DFT results

amorphous SiO₂ film surface with an areal OH density of 4.1/nm², reaction O-H* + HfCl4 → O-HfCl3* + HCl at a full inhibitor layer of CF3COOH (bound by CF3COOH + OH* → C2O2F3* + H2O; 3.4 per nm²), 1.45 nm² surface unit cell / ωB97M-V//r2SCAN+rVV10 (remark: not checked against measurements; one patch of a glass that a learned potential made; the slab has a lower form) / transition-state energy referenced to the reactants at infinite separation 0.48 eV / activation barrier relative to the adsorbed state 1.27 eV / change in transition-state energy on inhibition, inhibited minus uninhibited, most favourable site on each surface 1.20 eV / reaction energy with the products still adsorbed, referenced to the separated reactants 0.39 eV / energy of the separated products relative to the separated reactants 0.41 eV